A 2D slab of SbScSeTe2 (under an in-plane biaxial strain of +4%) was studied in PBEsol (remark: doubtful), where its ionization energy equals 5.5 eV.

rhombohedral O8Si3Zr [R3m] (pressure: 0.5 GPa) was studied in HSE06@PBE, where its theoretical smallest direct gap equals 6.142 eV.

A 2D slab of Cu2S2Se2W was studied in LDA, where its mean electron mass equals 1.10 m_e.

cubic Cl6CsRbZr [F-43m] (-1.6% axial strain in the [110] direction) was studied in PET-OMAD-S (machine-learned potential), where its volume equals 30 Å³/atom.

Within PBE+D3(BJ), orthorhombic O4Sn3Zn [Pmm2] is found to have a hole mass (harmonic mean over directions) of 0.678 m_e.

rhombohedral InO6Sc3 [R-3] was studied in r²SCAN+D3(BJ)-ATM, where its mean electron mass equals 0.56 m_e.

Within PBEsol+D3, rock salt ClNa [Fm-3m] is found to have a theoretical band gap of 5.0 eV. Measurements on it find a band gap of 8.7 eV (single crystal, direct).

Within PBE, triclinic H4Na2NiO10Se2 [P-1] (under biaxial strain of +2% in the (100) plane, other dimensions fixed) is found to have a net moment of 0.1 μB/atom.

Within PET-MAD-S 1.6+D3(BJ) (machine-learned potential), BiSbSeTe2 [R3m] (at 1.5 GPa) is found to have a lowest optical phonon at the zone centre (negative if imaginary) of 43.84 cm⁻¹.

Within MACE-MPA-0+D3(BJ) (machine-learned potential), orthorhombic As2In5PSb2 [Imm2] (+3% biaxial strain parallel to (001)) is found to have a volume of 31 Å³/atom.

Within LDA, wurtzite BeS is found to have a theoretical band gap of 3.4 eV. Measurements on BeS (F-43m) find a band gap of 5.5 eV.

Within LDA, B4N3Sb [Pmm2] (remark: doubtful: it includes the strain energy of another functional's geometry) is found to have an energy of formation of 0.0 eV/atom.

Within PBE, cubic RhRu3 [Pm-3m] (+2% biaxial strain parallel to (110)) is found to have a lowest optical phonon at the zone centre (negative if imaginary) of 67.55 cm⁻¹.

rhombohedral Cr2Te3 [R-3] (+2.4% axial strain in the [0001] direction) was studied in SevenNet-l3i5 (machine-learned potential), where its energy relative to the unstrained cell equals 1.762 meV/atom and its uniaxial stress, positive in tension equals 0.907 GPa.

Within PBEsol, tetragonal BiO4Ta [I4_1/amd] is found to have an energy relative to the Cmmm structure of 13.02 meV/atom.

HfMoN2 [P-6m2] (+2% biaxial strain in the (0001) plane) was studied in revPBE, where its density of states within about 0.2 eV of the Fermi level equals 0.658 states/eV per atom.

Within vdW-DF-cx, tetragonal AsCu2F [P-4m2] is found to have a lowest optical phonon at the zone centre (negative if imaginary) of 53.26 cm⁻¹.

hexagonal GeSi [P6_3mc] (starting from the P63mc structure) was studied in GW (G0W0@PBE), where its theoretical band gap equals 0.7 eV. Experimentally, Si0.5Ge0.5 (alloy, amorphous) has an optical gap of 1.43 eV (film, hydrogenated a-Si,Ge:H, about 50 at.% Ge, magnetron sputtered, Tauc plot).

trigonal C3PbSi2 [P3m1] (pressure: 6 GPa) was studied in HSE06@PBE, where its theoretical smallest direct gap equals 2.249 eV.

Within GFN1-xTB (tight binding), tetragonal AsIn3P2 [I-4m2] is found to have a shear modulus (Hill average) of 20.54 GPa, a Young's modulus (Hill average) of 55.54 GPa, an elastic constant C11 of 94.88 GPa, an elastic constant C12 of 39.29 GPa, an elastic constant C13 of 52.79 GPa and an elastic constant C33 of 82.37 GPa.

rhombohedral BiPb3Rb2 [R-3m] was studied in SevenNet-l3i5 (machine-learned potential), where its bulk modulus equals 25 GPa.

Within MACE-MPA-0 (machine-learned potential), orthorhombic Ge2O6Zr [C222] (remark: without LO-TO splitting) is found to have a top optical phonon of 871 cm-1.

Within PBE, tetragonal O4OsSrZn [I4mm] (remark: doubtful: it includes the strain energy of another functional's geometry) is found to have an energy of formation of -1.3 eV/atom.

trigonal Ge3SiSn2 [P3m1] (+1.5% biaxial strain parallel to (0001)) was studied in PBEsol, where its volume equals 27 Å³/atom.

Within PET-OMAD-S (machine-learned potential), tetragonal NiPt2Ru [P4/mmm] (-3.6% axial strain in the [110] direction) is found to have a volume of 13 Å³/atom.

Within PBE+U, tetragonal Eu2Ga9Ru5 [I4/mmm] is found to have a lattice constant a of 6.246 Å and a lattice constant c of 13.70 Å.

Within r2SCAN, TiWAl6 [P4/mmm] is found to have a density of states within about 0.2 eV of the Fermi level of 0.253 states/eV per atom.

trigonal GeSSe [P3m1] was studied in r²SCAN+rVV10, where its volume equals 21 Å³/atom.

Within PW91, orthorhombic CuIrW2 [Pmm2] is found to have a density of states within about 0.2 eV of the Fermi level of 0.663 states/eV per atom and a mean Fermi velocity of 3.989 10⁵ m/s.

Within r2SCAN, tetragonal Hf2O6PbSr [P4mm] is found to have an energy of formation of -3.2 eV/atom.

Within PBEsol, PbSnO2Se [P4/mmm] is found to have an energy of formation of -0.8 eV/atom.

orthorhombic MoW [Cmme] (+1.5% biaxial strain parallel to (001)) was studied in PBEsol, where its longest distance from W to its first shell of neighbours equals 2.760 Å and its strain normal to the (001) plane equals -1.376 %.